DFT results

| Formula | Space group | Case | Method | Remark | Mean electron effective mass [electron masses] |
|---|---|---|---|---|---|
| Zn2SSe | P3m1 | - | r²SCAN | - | 0.17 |
| BaSrHf2O6 | P4/mmm | -1% uniaxial strain along [010] | PBE+D3(BJ)-ATM | - | 0.48 |
| Cs3LuCl3Br3 | R3m | - | GGA-PBE | - | 0.41 |
| yttrium scandium indium nitride (YSc2In2N5) | R-3m | +1% isotropic strain within the (11-20) plane | GGA-PBEsol | doubtful | 0.55 |
| tetragonal calcium titanium trioxide | - | -3% strain applied along the [110] axis | GGA-PBE | doubtful | 0.79 |
| CsCaHfNbO6 | F-43m | - | GGA-PBEsol | - | 0.52 |
| CdZnTe2 | P3m1 | - | r²SCAN | - | 0.10 |
| silver(I) nitrite | Imm2 | under uniaxial strain of +2.4% in the [100] direction, other dimensions fixed | r²SCAN+D4 | - | 1.73 |
| HfSi5N8 | I-4 | - | DFT-LDA | - | 0.78 |
| tungsten molybdenum oxide (W3MoO12) | P4 | (001) biaxial strain, ε_∥ = -3%, ε_⊥ = 0 | PW91+U | doubtful | 0.31 |
| lanthanum gallium oxide | Imma | +1.5% strain applied along the [001] axis | PBE+D3 | - | 0.39 |
| mercury zinc sulfide (HgZn3S4) | P3m1 | - | r²SCAN | - | 0.17 |
| scandium yttrium aluminum nitride (Sc2YAl2N5) | C2/m | - | GGA-PBE | doubtful | 0.33 |
| MgS | P63mc | +1.5% biaxial strain in the (0001) plane | GGA-PBEsol | - | 0.25 |
| cubic BaZrO3 | Pm-3m | -2.4% uniaxial strain along [111] | GGA-PBEsol | - | 0.46 |
| Ge11Si3 | Cm | - | GGA-PBE | doubtful | 0.14 |